MoNbTi₂ [Cmcm, No. 63] by r²SCAN => density of electronic states at ε_F 1.15 per eV per atom
CuWTa₂ [P4/mmm, No. 123] by r²SCAN => absorption cross section per unit volume of a small sphere in water from 400 to 700 nm 12 μm²/μm³, absorption cross section per unit volume of a small sphere in water from 700 to 1350 nm 4.2 μm²/μm³
C₂₀H₁₀F₈N₂ [P2₁, No. 4] by r2SCAN+rVV10 => per-atom electron population of the occupied F(2p) states 5.0, barycentre of the filled part of the F 2p band referenced to the valence band edge E_v -7.57 eV
Mn2NbSi [Fm-3m] by r2SCAN with spin–orbit coupling => spin magnetization μ₀M 1.08 T